DFT (PBEsol) run on ordered Ge0.125Si0.875 (space group Pm, No. 6), As_Si (site 1 of 7), 1 of 28 replaced finished: substitution energy = 0.44 eV
AM05 run on GaAlN2 (space group P3m1), O substituting for N (next to 3 Al and 1 Ga), 1 in 18 (remark: doubtful: it includes the strain energy of another functional's geometry) finished: substitution energy = -0.08 eV